Computed values

Hf$_{3}$MnSn$_{2}$Zr$_{3}$ in P-62m, hexagonal, substitutional arsenic on the tin site, 16.7% As; DFT-HSE06; density of states within about 0.4 eV of the Fermi energy 0.715 states/eV per atom
AlNbRu$_{2}$ in Fm-3m, cubic, substitutional iron on the aluminum site, 1 in 8; PET-OMat-S (machine-learned potential); substitution energy E$_{sub}$ 2.26 eV
GeO$_{2}$(100) surface in Pnma, orthorhombic, 4.8 Å film; MACE-MPA-0+D3(BJ) (machine-learned potential); γ$_{surf}$ 1.07 J/m^2
chalcopyrite As$_{2}$CdGe in I-42d, tetragonal, substitutional gallium on the germanium site, 1 in 8; DFT-PBEsol; calculated E$_{gap}$ (HOMO-LUMO) 0.000 eV
Li2AgAsS4 in I-42m, (100) surface, 11.1 Å film; GAM; EA 4.53 eV
CrS$_{2}$ in R3m, rhombohedral, nanosheet, 1 layer; rMGGAC; EA 5.27 eV
Ca2Au2MgZn3Ga2 in C2; DFT-PBEsol; calculated band gap 0.00 eV
Fr2Tl3I5 in C2/m, (010) surface, 10.1 Å film; r2SCAN+D3(BJ)-ATM; γ$_{surf}$ 0.17 J/m^2
Ag$_{2}$Au$_{3}$Sr in P6/mmm, hexagonal, neutral missing strontium atom, 36-atom cell, from the pure elements; r2SCAN+SOC (remark: doubtful: it includes the strain energy of another functional's geometry); energy of formation 2.59 eV
In$_{3}$Sc$_{10}$Te$_{3}$ in P-62m, hexagonal, neutral missing scandium atom (next to 3 In, 10 Sc and 2 Te), 32-atom cell; r2SCAN+rVV10; density of states within about 0.4 eV of the Fermi energy 0.829 states/eV per atom
C$_{2}$N$_{2}$Nb$_{3}$Ta$_{5}$ in P3m1, trigonal; DFT-HSE06; density of states within about 0.4 eV of the Fermi energy 0.324 states/eV per atom
FeLa$_{2}$RuSi$_{4}$ in Amm2, orthorhombic; DFT-PBEsol; a-axis lattice constant 4.078 Å; unit-cell edge length b 4.196 Å; unit cell dimension c 16.94 Å; theoretical density 6.268 g/cm3; mean distance to the closest neighbouring atom 2.538 Å; smallest interatomic separation 2.298 Å